Calculated properties

According to PBEsol, Fe4AsP3Te4 (No. 1) has a B0 of 140 GPa.

According to MACE-MPA-0 (machine-learned potential), SrTiSb (No. 139) has a B0 of 39 GPa.

According to PBEsol, Fe8Ga (No. 139) has a B0 of 189 GPa.

According to PBEsol, vanadium(II) sulfide (No. 187) has a B0 of 187 GPa.

At the MACE-MPA-0 (machine-learned potential) level, Nb3CoAl3Si2 (P-62m) shows a B0 of 189 GPa.

According to PBEsol, Ti4Pt4Sn3Si (No. 215) has a B0 of 158 GPa.

At the HSE06 level, KNaHfF6 (P312) shows a B0 of 21 GPa.

At the PBEsol level, Na2GaI3 (No. 71) shows a B0 of 18 GPa.

According to PBEsol, Y3Zn2CdIn6 (No. 12) has a B0 of 69 GPa.

At the PET-OMat-S (machine-learned potential) level, In2GaNSb2 (No. 156) shows a B0 of 46 GPa.

At the PBEsol level, Sn2Ge3 (Imm2) shows a B0 of 54 GPa.

At the PET-OMat-S (machine-learned potential) level, HfPdGa (P-6m2) shows a B0 of 125 GPa.

According to AM05, RbKCd2Cl4Br2 (I4/mmm) has a B0 of 30 GPa.

At the SevenNet-l3i5 (machine-learned potential) level, MgCdPb2Sb4 (No. 82) shows a B0 of 30 GPa.

According to LDA, TiFe2Pb (No. 225) has a B0 of 207 GPa.

At the PET-OMat-S (machine-learned potential) level, PbNb2GaSb2 (No. 115) shows a B0 of 105 GPa.

At the rigid-ion Morse (force field) level, calcium scandium oxide (No. 11) shows a B0 of 129 GPa.

At the SevenNet-l3i5 (machine-learned potential) level, Ti4GaC2Se (No. 187) shows a B0 of 140 GPa.

According to HSE06, Ta2SiC (P63/mmc) has a B0 of 242 GPa.

According to PET-OMat-S (machine-learned potential), V6Mo3Ti2Cr (No. 71) has a B0 of 176 GPa.

At the PBEsol level, BaPdP (No. 194) shows a B0 of 76 GPa.

According to PET-OMAD-S+D3(BJ) (machine-learned potential), Ba4Se2BrCl3 (No. 8) has a B0 of 36 GPa.

At the LDA level, Be4Te3O (No. 215) shows a B0 of 82 GPa.

According to PET-MAD-S 1.6 (machine-learned potential), Ga2Al4N3As3 (Cm) has a B0 of 99 GPa.

According to PET-OMAD-S (machine-learned potential), Na2BaSrP2 (No. 115) has a B0 of 31 GPa.

At the LDA level, TlSiS3 (P-31m) shows a B0 of 37 GPa.

At the PET-OMat-S (machine-learned potential) level, InGa2PBi2 (No. 119) shows a B0 of 39 GPa.

According to PBEsol, KRbLaYTeS3 (No. 6) has a B0 of 36 GPa.

At the PBEsol level, Zr3As (Pm-3n) shows a B0 of 115 GPa.

According to PBEsol, Al2NP (No. 160) has a B0 of 112 GPa.

According to PET-OMat-S (machine-learned potential), Mn4Pd3Cu (P4/mmm) (remark: not the ground state) has a B0 of 121 GPa.

According to rev-vdW-DF2, trigold nitride (No. 221) has a B0 of 107 GPa.